First-principles data

As2Se3 in P-3m1, isolated sheet, 1 layer | GW (G0W0@r²SCAN) | theoretical smallest direct gap: 1.604 eV [lab value: bulk As2Se3 (phase not stated): smallest direct gap 2.0 eV (single crystal, 300 K, optical absorption)]
GaBi3O6 in P21/c | r2SCAN | theoretical smallest direct gap: 2.565 eV